First-principles data

Compound  System  Method  Remark  Result
β-gallium oxide  Li replacing Ga neighboring Fe replacing Ga (Li(Ga)–Fe(Ga)), charge +1, spin 3, on the Ga site with 4 O at a mean 1.84 Å and the Ga site with 6 O at a mean 2.00 Å, about C1 symmetry, nucleus: O with 2 Ga at 1.82 to 1.96 Å and 1 Fe at 1.97 Å, 1.97 Å from the atom with the most spin  PBEsol on HSE06 geometries  not a gapped ground state in this method  ¹⁷O isotropic hyperfine coupling constant -12.5 MHz; anisotropic ¹⁷O hyperfine coupling constant b (A∥ = a + 2b) -1.61 MHz; e²qQ/h for ¹⁷O 4.25 MHz; spin density integrated over the atom's Voronoi cell 0.187 electrons
anatase (titanium dioxide)  Co replacing Ti (Co(Ti)), M_tot = 3 μ_B at q = +2, M_tot = 2 μ_B at q = +1, metastable state at q = +2  DD-r2SCAN  the same atoms are lower as another defect; the host also self-traps holes; from an extrapolated curve; such barriers missed their lab check, and real ones can be far lower  classical hole-capture energy barrier from the crossing of the configuration-coordinate curves, initial charge +1 0.01 eV; hole capture barrier from Marcus theory (initial charge state +1) 0.01 eV